ZrSi2, (110) film, about 7 Å thick, with Ta for the outermost Zr by revPBE → N(E) within ~0.2 eV of EF 0.560 states/eV per atom
GeSnO4(100) in Cmmm, 9.8 Å slab by PBE → E_surf 1.02 J/m2
Ga3BP3Sb in Pmm2, point defect N_P (site 3 of 3), substitution level 1/12 by r2SCAN → N(E) within ~0.4 eV of EF 0.178 states/eV per atom
titanium monosilicide (TiSi) in Cmmm, (010) surface plane, 6.2 Å slab by PBEsol → N(E) within ~0.2 eV of EF 0.732 states/eV per atom
SnGe3Si2N8 in Pm by PBEsol → a 8.026 angstrom, lattice parameter b 3.077 angstrom, c-axis lattice parameter 8.060 angstrom
gold (Au) in Fm-3m, (110) surface plane, 11.4 Å slab by LDA → work function φ 5.37 eV; vs lab value: work function 5.2 eV (fcc, single crystal, (110) face)
sodium antimonide NaSb in P21/c, (001) surface plane, 5.6 Å slab by HSE06@PBE → theoretical minimum direct band gap 1.666 eV; vs lab value: bulk NaSb (monoclinic, P21/c): band gap 0.8 eV (approximate)
PtCu2 in C2/m by PBE → a 8.225 angstrom, lattice parameter b 3.833 angstrom, c-axis lattice parameter 5.272 angstrom, calculated density 13.40 g/cm³, average nearest-neighbor distance 2.604 angstrom, β angle of the conventional unit cell 106.1 deg